Simulation summary

Calculations on TaWSSe3 in P3m1 (-0.75% biaxial strain in the (0001) plane) with PBE yield a density of states within about 0.2 eV of the Fermi level of 0.442 states/eV per atom.
Calculations on tetragonal NiZn with PBE yield a density of states within about 0.2 eV of the Fermi level of 0.296 states/eV per atom and a mean Fermi velocity of 7.784 10⁵ m/s.
With TPSS, we obtain for N₁₁Si₆Y₃ in P4bm a calculated band gap of 3.2 eV.
With r²SCAN, we obtain for a freestanding sheet of CeOS (remark: doubtful: the smearing may have much effect on the result) an ionization energy of 6.3 eV.
Calculations on cadmium manganese telluride (CdMnTe₂) in Cm (uniaxial [100] strain of -1.5%) with HSE06 yield a net magnetic moment of 0.0 μB/atom.
Calculations on Al2SeS in P-6m2 (+1.5% biaxial strain in the (0001) plane) with PBE+D3(BJ) yield an energy relative to the unstrained cell of 3.798 meV/atom and a mean in-plane stress, positive in tension of 1.774 GPa.
Calculations on lithium manganese oxide (Li₈MnO₆) in R3̄ with PBE+U yield a volume of 8 Å³/atom.
Calculations on titanium molybdenum carbide (TiMoC₂) in R3̄m (uniaxial [0001] strain of +1.2%) with PBE yield a density of states within about 0.2 eV of the Fermi level of 0.336 states/eV per atom, a mean Fermi velocity of 5.135 10⁵ m/s, an energy relative to the unstrained cell of 1.990 meV/atom and a uniaxial stress, positive in tension of 5.452 GPa.